First-principles data

ωB97M-V//ωB97X-D3(BJ) gives gaseous ZrCp (name: (cyclopentadienyl)zirconium) (remark: a ground state's spin is unsure) a change in cation energy upon geometry optimization from the neutral structure of -0.02 eV.
ωB97M-V//ωB97X-D3(BJ) gives gaseous SnMe(OMe) (name: methoxo(methyl)tin) a change in cation energy upon geometry optimization from the neutral structure of -0.31 eV and a change in anion energy upon geometry optimization from the neutral structure of -0.11 eV.